Within r2SCAN+rVV10, the band of the bend of OH bonded to Hf and Si (the lower in wavenumber of 2 such; one mode per cell) at the reacting site before the step Hf-O-H* + TiCl4 → Hf-O-TiCl3* + HCl (earlier: HfCl4 binds at O-H and loses Cl as HCl, then H2O replaces the grafted group's Cl with OH, releasing HCl (three times)) on α-cristobalite SiO₂(101) surface with 4.9 single silanol groups per nm² (1.6 nm² surface cell) (remark: not checked against measurements; less sure, as it couples to atoms that were held) is found to have an integrated IR absorption intensity per cell, polarised along the surface normal of 16 km/mol.